According to GGA-PBEsol, LiSi8 in P-43m has a total magnetic moment per atom of 0.00 μB/atom.